DFT results

formula  symmetry  method  formation energy [eV/atom]  measured
anatase-type ZrO2  I41/amd  r2SCANh  -3.73  ZrO2 (baddeleyite, P21/c): formation enthalpy -1097.5 kJ/mol (298.15 K)